First-principles data

We ran RPBE on r2SCAN geometries on Si_Mo in a-Mo2C (averaged over sites) (remark: not checked against measurements; a learned potential made the glass; some hops differ from the host atom's; only 2 sites gave a value; sites were chosen for an easy hop of the host's atom) and found that its ΔQ relative to Mo self-diffusion (ΔEm − Eb, vacancy mechanism, Eb > 0 for attraction) is -0.51 eV.